DFT results

We ran r2SCAN+rVV10 on Ag8Hg3Ge4MoTe8S8 (space group P1) and found that its ρ is 6.10 g/cm^3, its energy above the lowest-energy combination of other phases is 141 meV atom⁻¹, its cohesive energy of the solid is 3.08 eV/atom and its total density of states (TDOS) at E_F is 0.08 per eV per atom.

When Zr4NiIr (space group I422) is calculated with DFT (r2SCAN), the ρ is 8.86 g/cm^3, the energy above the lowest-energy combination of other phases is 18 meV atom⁻¹, the cohesive energy of the solid is 6.27 eV/atom and the total density of states (TDOS) at E_F is 1.20 per eV per atom.

When Ag2CdGeTeSe3 (space group P1) is calculated with r2SCAN+rVV10, the ρ is 5.91 g/cm^3, the energy above the lowest-energy combination of other phases is 30 meV atom⁻¹ and the cohesive energy of the solid is 3.09 eV/atom.

When RbLi6TaO6 (space group R-3m) is calculated with DFT (r2SCAN), the ρ is 4.73 g/cm^3, the energy above the lowest-energy combination of other phases is -24 meV atom⁻¹ and the cohesive energy of the solid is 4.89 eV/atom.

When Heusler Pd2ZrSn is calculated with DFT (r2SCAN), the ρ is 9.80 g/cm^3, the energy above the lowest-energy combination of other phases is 47 meV atom⁻¹, the cohesive energy of the solid is 5.04 eV/atom and the total density of states (TDOS) at E_F is 0.41 per eV per atom.

When LaMn4Si2 (space group Cmmm) is calculated with DFT (r2SCAN), the ρ is 5.54 g/cm^3, the energy above the lowest-energy combination of other phases is 41 meV atom⁻¹, the cohesive energy of the solid is 4.15 eV/atom and the total density of states (TDOS) at E_F is 0.53 per eV per atom.

We ran r2SCAN+D4 on Sc2C (discandium carbide) (space group P-3m1) and found that its ρ is 3.16 g/cm^3, its energy above the lowest-energy combination of other phases is 27 meV atom⁻¹ and its total density of states (TDOS) at E_F is 0.44 per eV per atom.

When Ba3PtGa2 (space group C2/c) is calculated with DFT (r2SCAN), the ρ is 6.21 g/cm^3, the energy above the lowest-energy combination of other phases is 29 meV atom⁻¹, the cohesive energy of the solid is 3.54 eV/atom and the total density of states (TDOS) at E_F is 0.44 per eV per atom.

We ran r2SCAN+rVV10 on WB4 (space group P63/mmc) and found that its ρ is 9.17 g/cm^3, its energy above the lowest-energy combination of other phases is 0 meV atom⁻¹, its cohesive energy of the solid is 6.97 eV/atom and its total density of states (TDOS) at E_F is 0.09 per eV per atom.

We ran DFT (r2SCAN) on Ti3C2 (space group P-3m1) and found that its ρ is 4.61 g/cm^3, its energy above the lowest-energy combination of other phases is 55 meV atom⁻¹, its cohesive energy of the solid is 6.70 eV/atom and its total density of states (TDOS) at E_F is 0.59 per eV per atom.

When Mn5Co4Al9 (space group C2/m) (no spin) is calculated with DFT (r2SCAN), the ρ is 5.89 g/cm^3, the cohesive energy of the solid is 3.89 eV/atom and the total density of states (TDOS) at E_F is 0.913 per eV per atom.

When LiMgGaF6 (space group P42nm) is calculated with r2SCAN+rVV10, the ρ is 3.83 g/cm^3, the energy above the lowest-energy combination of other phases is -17 meV atom⁻¹ and the cohesive energy of the solid is 4.65 eV/atom.